- gas-phase dissociative ionization e⁻ + PtMe2(PMe3) → PtMe(PMe3)⁺ + CH3 + 2 e⁻: PBE0-D3(BJ)//ωB97X-D3(BJ) (remark: not checked against measurements) thermodynamic threshold (T = 0 K) 8.31 eV
- the reaction SiH3CH3* → SiH2CH3* + H* on Ni/Si-terminated NiSi(111) precovered with 1.9 dmap per nm², 1.54 nm² cell, dmap: 1-dimethylamino-2-propoxide: RPBE//rev-vdW-DF2 (remark: the layer has a lower arrangement that the search missed; the saddle has no imaginary mode on a rigid slab; the barrier may be too low, as DFT didn't follow the whole path; any barrier to entering the layer is left out) energy of the activated complex relative to the reactant in the gas phase 0.50 eV
- an extra Cl atom in amorphous Ti37Al27C36, mean over cells: r2SCAN on a learned potential's geometries (remark: a learned potential made the glass; too high, as those sites weren't relaxed in DFT) median site-energy offset above the most stable site, excluding it 2.49 eV
- RuO2 in P42/mnm, rutile-type structure, in tension along [001], other stresses relaxed: r²SCAN true stress at 1% elongation 4.45 GPa, true stress at 2.5% elongation 11.1 GPa, true stress at 5% elongation 21.9 GPa, true stress at 7.5% elongation 31.8 GPa, true stress at 10% elongation 40.4 GPa, true stress at 12.5% elongation 47.3 GPa